| compound | case | functional | remark | infrared intensity gained (per cell, as that of one line of the same height) [km/mol] |
|---|---|---|---|---|
| (101) surface of α-cristobalite SiO2 with 4.9 Q³ silanols/nm² | gain peak (mostly the rock of CH3 bonded to N) in the infrared difference spectrum (after less before, reacting groups only, field normal to the surface, 20 cm-1 line width) of the step O-H* + HfCp(NMe2)3 → O-Hf(NMe2)3* + CpH, slab model with a cell area of 1.6 nm² | r2SCAN+rVV10 | not checked against measurements; the product may have lower forms | 12 |
| H/Ge(110) (H-capped everywhere but the reacting site) | gain peak (mostly the symmetric stretch of H bonded to B and Ge) in the infrared difference spectrum (after less before, reacting groups only, field normal to the surface, 20 cm-1 line width) of the step B2H6(g) → BH3* + BH3(g) (at two bonded surface atoms (bare Ge and bare Ge)), slab model with a cell area of 1.4 nm² | r2SCAN+rVV10 | not checked against measurements; the product may have lower forms | 2.5 |
| clean Si0.25Ge0.75(001)-2×1 | gain peak (mostly the Si-H stretch of SiH bonded to two Ge and Si) in the infrared difference spectrum (after less before, reacting groups only, field normal to the surface, 20 cm-1 line width) of the step SiH3CH3(g) → SiH2CH3* + H* (at the two atoms of one dimer (bare Si and bare Si)), slab model with a cell area of 2.5 nm² | r2SCAN+rVV10 | not checked against measurements; the product may have lower forms | 13 |
| pristine Mo(110) | gain peak (mostly the antisymmetric C-H stretch of CH3 bonded to Si) in the infrared difference spectrum (after less before, reacting groups only, field normal to the surface, 20 cm-1 line width) of the step SiMe3(NMe2) → SiMe3* + NMe2*, slab model with a cell area of 1.1 nm² | r2SCAN+rVV10 | not checked against measurements; the product may have lower forms | 4.7 |